## siloxane-terminated bare α-quartz SiO₂(0001), one impact of a neutral 25 eV Kr atom, incident along the normal, aimed at a point 0.1 Å from the highest Si atom, on a line that passes 1.57 Å from O at the top and 1.51 Å from O 0.1 Å below the top, slab at 0 K
r2SCAN molecular dynamics results
remark: one trajectory, not a mean
maximum depth d_max of Kr below the topmost host atom (negative above it): -0.69 Å
smallest projectile–O internuclear distance during the collision: 2.11 Å
smallest projectile–Si internuclear distance during the collision: 1.74 Å
highest single-atom silicon recoil energy in the target: 2.93 eV
highest single-atom oxygen recoil energy in the target: 3.66 eV